First-principles data

Within PBEsol, the band of the Hf-Cl stretch of Cl bonded to Hf (2 modes per cell) at the reacting site after the step HfCl4 → HfCl3* + Cl* on bare Pt(111) (1.1 nm² cell) (remark: the product may have lower forms) is found to have an average length of the stretching bonds of 2.321 angstrom.